{"formula": "α-cristobalite SiO2(101) with 4.9 OCH3 per 100 Å²", "case": "etch step (*O)3Si(OCH3) + HF(g) + NH3(g) → (*O)2SiF(OCH3) + *OH + NH3(g) (HF breaking the Si-O back bond, with NH3 as the proton's relay), lateral cell size: 1.63 nm²", "xc": "r2SCAN+rVV10", "remark": "not checked against measurements", "co-adsorption energy of both molecules before reaction (negative if bound) [eV]": -1.18, "reaction energy (from the separated reactants to the separated products) [eV]": 0.27, "reaction energy (from the separated reactants to the separated products, at the best site found) [eV]": -0.48, "reaction energy (from the separated reactants to the adsorbed products, before desorption) [eV]": -0.34}
{"formula": "Ni2Al3", "sg": "P-3m1, No. 164", "case": "D513, tensile strain along [10-10], remaining stresses relaxed", "xc": "RPBE", "remark": "not checked against measurements", "engineering tensile strain at the peak stress [%]": 17.5}